ScNi4Sn [F-43m] by DFT (r2SCAN) -> magnetization M 0.00 μB per atom
CsZnN [Cmcm] by AFQMC on cohesion (against r2SCAN) -> cohesive energy correction ΔE_coh from AFQMC -0.06 eV atom⁻¹
YPt2Ge2 [I4/mmm] by DFT (r2SCAN) -> magnetization M 0.00 μB per atom
LuPb3 [Pm-3m] by DFT (r2SCAN) -> V/N 28.2 Å³/atom
OsPS [P21/c] by DFT-PBE -> density 9.01 g/cm³, energy above the convex hull of competing phases -77 meV/atom, cohesive energy (E_coh) 5.51 eV atom⁻¹ [expt.: density 9.24 g/cm³ (arsenopyrite type, 298 K, X-ray density)]
CsPF6 [R-3m] by an optimally tuned hybrid with spin-orbit coupling -> computed band gap 14.25 eV
CsNaBe2F6 [I4/mmm] by DFT (r2SCAN) -> magnetization M 0.00 μB per atom
NaGdO2 [I41/amd] by DFT-PBE -> density 6.06 g/cm³, energy above the convex hull of competing phases -104 meV/atom, cohesive energy (E_coh) 5.47 eV atom⁻¹